Simulation summary

formula & space group & system & functional & remark & result \\
\hline
GaSc2YN4 & Pm, #6 & neutral nitrogen vacancy (next to 1 Ga, 1 Sc and 2 Y), 32 atoms per supercell & r²SCAN & - & total magnetic moment per cell 1 μ_B; largest atomic spin magnetic moment 0.071 μ_B \\
HZn2BO4 & P21 & Si substituting for B, 25% Si & GGA-PBEsol & - & total magnetic moment per cell 1 μ_B; largest atomic spin magnetic moment 0.107 μ_B \\
Zn2HgSe2Te & P3m1, #156 & iron-on-zinc substitution (next to 4 Se), 1 out of 8 & r²SCAN & doubtful: the run may have ended in a false, metastable or unconverged electronic or spin state & total magnetic moment per cell 4.098 μ_B \\
Y2CaSe4 & P2/m, #10 & arsenic-on-selenium substitution (4-fold site), 1 out of 16 & r²SCAN & - & total magnetic moment per cell 1 μ_B; largest atomic spin magnetic moment 0.508 μ_B \\
Sn6SiO8 & F-43m & Bi substituting for Si, 1 in 4 & GGA-PBEsol & doubtful: the moment doesn't fit the electron count, so bands are partly filled on this k-mesh & total magnetic moment per cell 0.898 μ_B; largest atomic spin magnetic moment 0.013 μ_B \\
CuC3NH4I & - & neutral hydrogen vacancy (site 4 of 4) in a sheet, 40 atoms per supercell & r²SCAN & - & total magnetic moment per cell 1 μ_B; largest atomic spin magnetic moment 0.153 μ_B \\
LaAgSeTe & P21/c & Co substituting for Ag, 12.5% Co & mTASK & - & total magnetic moment per cell 1.999 μ_B; largest atomic spin magnetic moment 2.037 μ_B \\
SiSSe & Cmmm, #65 & antimony-on-silicon substitution, 1 out of 8 & LDA & doubtful & total magnetic moment per cell 0.001 μ_B; largest atomic spin magnetic moment 0.000 μ_B \\
GaAl5P6 & R3 & neutral Al vacancy (site 2 of 3), 48-atom cell & GGA-PBEsol & doubtful: the moment doesn't fit the electron count, so bands are partly filled on this k-mesh & total magnetic moment per cell 2.25 μ_B; largest atomic spin magnetic moment 0.254 μ_B \\
In2YCsCl6 & R3, #146 & zinc-on-indium substitution (site 2 of 2), 1 out of 6 & r²SCAN & - & total magnetic moment per cell 1 μ_B; largest atomic spin magnetic moment 0.352 μ_B \\
Heusler Co2FeGe & - & titanium-on-germanium substitution, 1 out of 8 & r²SCAN & - & total magnetic moment per cell 47.91 μ_B; largest atomic spin magnetic moment 3.155 μ_B \\
Rb2VF2Cl4 & C2/m & O substituting for Cl (site 1 of 2), 1 in 16 & r2SCAN+D3(BJ)-ATM & - & total magnetic moment per cell 3 μ_B; largest atomic spin magnetic moment 0.799 μ_B \\